{"formula": "In₂GaN₃", "sg": "#164", "case": "uniaxial strain ε = +1.5% along [0001]", "xc": "GFN1-xTB (tight binding)", "E_strain [meV per atom]": 1.160, "σ (uniaxial, tension positive) [GPa]": 1.837}
{"formula": "CaCrMnP₂", "sg": "#119", "case": "-1.5% (100) biaxial strain", "xc": "PET-OMat-S (machine-learned potential)", "E_strain [meV per atom]": 2.752, "direction-averaged in-plane stress σ_ip (positive for tension) [GPa]": -1.862}
{"formula": "hexagonal Mg₃BN₃", "case": "+0.75% (0001) biaxial strain", "xc": "r2SCAN+rVV10", "E_strain [meV per atom]": 0.879, "direction-averaged in-plane stress σ_ip (positive for tension) [GPa]": 1.709}
{"formula": "MgZrZn", "sg": "P4/nmm", "case": "+2.4% biaxial strain in the (001) plane", "xc": "GGA-PBEsol", "remark": "doubtful", "E_strain [meV per atom]": 6.673}
{"formula": "Mg₂Pb₃S₃Se₂", "sg": "#166", "case": "+2% (101̄0) biaxial strain", "xc": "GGA-PBEsol", "E_strain [meV per atom]": 5.806, "direction-averaged in-plane stress σ_ip (positive for tension) [GPa]": 1.946}
{"formula": "Rb2SCl6", "sg": "Fm-3m", "case": "+1% uniaxial strain along [111]", "xc": "r2SCAN+D4", "E_strain [meV per atom]": 0.241, "σ (uniaxial, tension positive) [GPa]": 0.286}
{"formula": "zinc blende HgSe", "case": "(111) in-plane biaxial strain of -3%, no out-of-plane cell relaxation", "xc": "GGA-PBEsol", "E_strain [meV per atom]": 20.58, "direction-averaged in-plane stress σ_ip (positive for tension) [GPa]": -3.979}
{"formula": "CrVO4-type InVO₄", "case": "+1.5% [010]/[001] shear strain", "xc": "r²SCAN", "E_strain [meV per atom]": 0.466, "shear stress τ [GPa]": 0.734}
{"formula": "CdSiF₆", "sg": "#148", "case": "(101̄0) in-plane biaxial strain of +2%, no out-of-plane cell relaxation", "xc": "LDA", "E_strain [meV per atom]": 3.068, "direction-averaged in-plane stress σ_ip (positive for tension) [GPa]": 1.959}
{"formula": "Ca2SF2", "sg": "P-3m1", "case": "+3% shear strain between [0001] and [1-100]", "xc": "AM05", "E_strain [meV per atom]": 2.383, "shear stress τ [GPa]": 1.467}
{"formula": "As₄Se₃", "sg": "#166", "case": "uniaxial strain ε = -0.75% along [11̄00]", "xc": "rev-vdW-DF2", "E_strain [meV per atom]": 0.251, "σ (uniaxial, tension positive) [GPa]": -0.518}
{"formula": "ZnTe", "sg": "F-43m", "case": "-2.4% uniaxial strain along [110]", "xc": "SG4", "E_strain [meV per atom]": 3.460, "σ (uniaxial, tension positive) [GPa]": -1.613}
{"formula": "atokite (Pd₃Sn)", "case": "(001) in-plane biaxial strain of +3.6%, no out-of-plane cell relaxation", "xc": "vdW-DF2", "E_strain [meV per atom]": 29.07, "direction-averaged in-plane stress σ_ip (positive for tension) [GPa]": 6.505}
{"formula": "KZrF₅", "sg": "#71", "case": "-0.5% (001) biaxial strain", "xc": "r2SCAN+SOC", "E_strain [meV per atom]": 0.357, "direction-averaged in-plane stress σ_ip (positive for tension) [GPa]": -0.573}
{"formula": "CdHgS₂", "sg": "#122", "case": "+1.5% (100) biaxial strain", "xc": "GGA-PBEsol", "E_strain [meV per atom]": 1.554, "direction-averaged in-plane stress σ_ip (positive for tension) [GPa]": 0.660}
{"formula": "chalcopyrite AgInS₂", "case": "+1.5% [100]/[001] shear strain", "xc": "GGA-PBEsol", "E_strain [meV per atom]": 0.386, "shear stress τ [GPa]": 0.346}